{"compound": "Pr3Si2O7Cl3", "space_group": "P21", "method": "r²SCAN shifted to the HSE06 gap", "refractive index along the b axis at 589 nm": 1.88, "refractive index (589 nm, nearly ⊥ ab plane)": 1.89, "principal refractive index at 589 nm (5° from a)": 1.90}